Calculated properties

crystal	symmetry	system	method	remark	ionization energy [eV]	lab value
rhombohedral Ge1 S1 Sb2 Te3	R3m	free-standing 2D crystal, 2 layers	hybrid DFT (HSE06)	doubtful	5.00	-
monoclinic ordered HfS1.5Se0.5	Cm	free-standing 2D crystal, 1 layer	PBE+D3(BJ)	-	5.97	-
CuPt-ordered In0.5Ga0.5As(11-20) surface	-	6.2 Å film	DFT (PBE)	-	4.89	-
alpha-SnO	P4/nmm	sheet, 3 layers	r2SCAN+D3(BJ)	-	4.41	SnO (P4/nmm): ionisation energy = 4.65 eV (film, p-type, measured in air, photoelectron spectroscopy in air)
SiS2	Pa-3	(001) surface, 5.7 Å film	revPBE	doubtful: the cells may differ in a second way, such as a distortion that only some of them made, so their differences needn't come from the stated change	5.72	-
orthorhombic ZnGeN2(100) surface	-	8.2 Å film	DFT (PBE)	-	5.28	-
rhombohedral Ca1 Mg1 S2(10-10) surface	R-3m	4.5 Å film	DFT (LDA)	-	5.06	-
cubic BSb(110) surface	-	9.2 Å film	DFT (PBEsol)	-	4.71	-
trigonal Al3 As1 Bi1 Sb1(11-20) surface	P3m1	8.6 Å film	r2SCAN+rVV10	-	4.99	-
Bi2Sb2SeTe5	-	sheet	PBE0@PBE	-	5.68	-
orthorhombic ordered AlP0.2As0.6Sb0.2(010) surface	Imm2	6.1 Å film	DFT (r2SCAN)	doubtful: the cell's symmetry or starting geometry may have kept it from a lower structure	5.14	-
Ge1 S1 Se1	-	neutral Se on the S site in a sheet, 48-atom cell	DFT (r2SCAN)	doubtful	6.29	-